Simulation summary

* amorphous Ge6Se60Te34: r²SCAN+rVV10 (remark: a learned potential made the glass) Born effective charge averaged over Ge atoms 2.58 e, Born effective charge averaged over Se atoms -0.78 e, Born effective charge averaged over Te atoms 0.92 e
* a-Ti0.74Nb0.2Si0.06O2.1: r²SCAN+rVV10 (remark: a learned potential made the glass) Born effective charge averaged over Nb atoms 6.37 e, Born effective charge averaged over O atoms -2.57 e, Born effective charge averaged over Si atoms 4.25 e, Born effective charge averaged over Ti atoms 5.27 e
* a-B0.52Si0.35Ca0.13O1.61: r²SCAN+rVV10 (remark: a learned potential made the glass; the cells have voids) Born effective charge averaged over B atoms 2.21 e, Born effective charge averaged over Ca atoms 2.32 e, Born effective charge averaged over O atoms -1.60 e, Born effective charge averaged over Si atoms 3.22 e
* amorphous Al35Si35K25Sr5 oxide: r²SCAN+rVV10 (remark: a learned potential made the glass; the cells have voids) Born effective charge averaged over Al atoms 2.52 e, Born effective charge averaged over K atoms 1.18 e, Born effective charge averaged over O atoms -1.66 e, Born effective charge averaged over Si atoms 2.97 e, Born effective charge averaged over Sr atoms 2.35 e
* a-As14Se59Te27: r²SCAN+rVV10 (remark: a learned potential made the glass) Born effective charge averaged over As atoms 1.75 e, Born effective charge averaged over Se atoms -0.84 e, Born effective charge averaged over Te atoms 0.95 e
* a-B0.7Ca0.3O1.35: r²SCAN+rVV10 (remark: a learned potential made the glass) Born effective charge averaged over B atoms 2.18 e, Born effective charge averaged over Ca atoms 2.39 e, Born effective charge averaged over O atoms -1.66 e
* a-Hf0.57Mg0.43O1.57: r²SCAN+rVV10 (remark: a learned potential made the glass) Born effective charge averaged over Hf atoms 4.75 e, Born effective charge averaged over Mg atoms 2.13 e, Born effective charge averaged over O atoms -2.31 e
* a-Si0.52Y0.28B0.2OxNy (N/(N+O) = 0.48): r²SCAN+rVV10 (remark: a learned potential made the glass) Born effective charge averaged over B atoms 1.99 e, Born effective charge averaged over N atoms -2.32 e, Born effective charge averaged over O atoms -2.05 e, Born effective charge averaged over Si atoms 3.22 e, Born effective charge averaged over Y atoms 3.66 e
* a-As15Ge24S32Te29: r²SCAN+rVV10 (remark: a learned potential made the glass) Born effective charge averaged over As atoms 0.86 e, Born effective charge averaged over Ge atoms 2.37 e, Born effective charge averaged over S atoms -1.66 e, Born effective charge averaged over Te atoms -0.60 e
* a-Si0.72Ca0.28OxNy (N/(N+O) = 0.32): r²SCAN+rVV10 (remark: a learned potential made the glass) Born effective charge averaged over Ca atoms 2.38 e, Born effective charge averaged over N atoms -2.16 e, Born effective charge averaged over O atoms -1.86 e, Born effective charge averaged over Si atoms 3.10 e
* a-Ti0.57Zr0.23Pb0.2O1.8: r²SCAN+rVV10 (remark: a learned potential made the glass) Born effective charge averaged over O atoms -2.63 e, Born effective charge averaged over Pb atoms 3.33 e, Born effective charge averaged over Ti atoms 4.98 e, Born effective charge averaged over Zr atoms 5.46 e
* a-Si0.78B0.12Al0.1OxNy (N/(N+O) = 0.2): r²SCAN+rVV10 (remark: a learned potential made the glass) Born effective charge averaged over Al atoms 2.68 e, Born effective charge averaged over B atoms 2.00 e, Born effective charge averaged over N atoms -1.97 e, Born effective charge averaged over O atoms -1.69 e, Born effective charge averaged over Si atoms 3.19 e
* a-Si0.8Ti0.2O2: r²SCAN+rVV10 (remark: a learned potential made the glass; the cells have voids) Born effective charge averaged over O atoms -1.76 e, Born effective charge averaged over Si atoms 3.43 e, Born effective charge averaged over Ti atoms 3.92 e
* amorphous Al60Ba40 oxide: r²SCAN+rVV10 (remark: a learned potential made the glass) Born effective charge averaged over Al atoms 2.49 e, Born effective charge averaged over Ba atoms 2.61 e, Born effective charge averaged over O atoms -1.95 e
* a-Al0.6Y0.4O1.5: r²SCAN+rVV10 (remark: a learned potential made the glass) Born effective charge averaged over Al atoms 2.71 e, Born effective charge averaged over O atoms -2.05 e, Born effective charge averaged over Y atoms 3.63 e
* a-Hf0.49Al0.4Zn0.11O1.69: r²SCAN+rVV10 (remark: a learned potential made the glass) Born effective charge averaged over Al atoms 2.95 e, Born effective charge averaged over Hf atoms 4.75 e, Born effective charge averaged over O atoms -2.22 e, Born effective charge averaged over Zn atoms 2.17 e